Simulation summary

DFT-r2SCAN gives monoclinic tungsten(IV) oxide (space group P2₁/c, #14) a mean density of states in a window of roughly ±0.4 eV centred on E_F of 0.144 states/eV per atom. DFT-PBE predicts that Hf4Zr2C3N3 (space group Cm) (+2.4% biaxial strain in the (010) plane) has a mean density of states in a window of roughly ±0.4 eV centred on E_F of 0.240 states/eV per atom, a strain energy of 22.25 meV atom⁻¹ and a ⟨σ_∥⟩ (tension positive) of 11.50 GPa. DFT-PBEsol predicts that tetragonal chromium(III) nitride (space group I4/mmm, #139) (P = 2.5 GPa) (remark: doubtful) has a mean density of states in a window of roughly ±0.4 eV centred on E_F of 0.642 states/eV per atom. PBE+D3(BJ) gives orthorhombic W₂MoReS₈ (space group Pmm2, #25) (biaxial ε_∥ = +0.75%, (010) plane) a mean density of states in a window of roughly ±0.4 eV centred on E_F of 0.235 states/eV per atom. revPBE+SOC gives klockmannite cupric selenide (P = 3 GPa) a mean density of states in a window of roughly ±0.4 eV centred on E_F of 0.317 states/eV per atom. DFT-r2SCAN predicts that orthorhombic Fe₃CoPt₃Ni₅ (space group Pmm2, #25) (biaxial ε_∥ = -2.25%, (001) plane) has a mean density of states in a window of roughly ±0.4 eV centred on E_F of 0.561 states/eV per atom, a DOS spin polarization near E_F of -48.98 %, a maximum atom-resolved spin moment of 3.287 μ_B, a strain energy of 11.61 meV atom⁻¹ and a ⟨σ_∥⟩ (tension positive) of -6.897 GPa. DFT (LDA) gives trigonal ordered Sn₁.₅Ge₀.₅C (space group P3m1, #156) a mean density of states in a window of roughly ±0.4 eV centred on E_F of 0.215 states/eV per atom. DFT (LDA) predicts that tetragonal dibismuth tetroxide (space group I4₁/amd, #141) has a mean density of states in a window of roughly ±0.4 eV centred on E_F of 0.309 states/eV per atom. PBE+D3(BJ) gives tetragonal Ca₃AsBiO₇ (space group I4mm, #107) (at the lattice parameters of Ca₃AsTaO₇) a mean density of states in a window of roughly ±0.4 eV centred on E_F of 0.124 states/eV per atom. DFT-PBE gives TaWMo2Se8 (space group Cm) (+1.5% uniaxial strain along [001]) (remark: doubtful) a mean density of states in a window of roughly ±0.4 eV centred on E_F of 0.264 states/eV per atom. DFT (LDA) predicts that trigonal Hf₃V₂Se₈Te₂ (space group P3m1, #156) has a mean density of states in a window of roughly ±0.4 eV centred on E_F of 0.495 states/eV per atom, a DOS spin polarization near E_F of 54.39 % and a maximum atom-resolved spin moment of 1.404 μ_B. r2SCAN+rVV10 gives hexagonal pentatantalum trisilicide a mean density of states in a window of roughly ±0.4 eV centred on E_F of 0.578 states/eV per atom.